Task: estimate the r²SCAN with the gap of HSE06, with independent particles result for monoclinic Ca3Ag4I10 (C2/m, monoclinic).
Answer: imaginary refractive index k of the film at 193 nm 1.14 and film n at 193 nm 2.21

Q: What does r²SCAN with the gap of HSE06, with independent particles give for CaAl2C2 (P-3m1)?
A: The imaginary refractive index k of the film at 193 nm is 1.40 and the film n at 193 nm is 2.76.

Task: estimate the r²SCAN with the gap of HSE06, with independent particles result for monoclinic Sr2La3Nb3O14 (C2, monoclinic).
Answer: imaginary refractive index k of the film at 193 nm 1.14

Q: What does r²SCAN+rVV10 with the gap of HSE06, with independent particles give for rhombohedral Pb4HfSn3O12 (R3, rhombohedral)?
A: The imaginary refractive index k of the film at 193 nm is 1.18 and the film n at 193 nm is 2.17.